Calculated properties

As measured, Bi2Te3 (R-3m) has an ionisation energy of 5.3 eV (photoemission threshold). We ran PBEsol+D3(BJ) on an isolated sheet of bismuth telluride (Bi$_{2}$Te$_{3}$) (R$\bar{3}$m, no. 166) (3L) and found that its VBM depth below vacuum is 4.88 eV.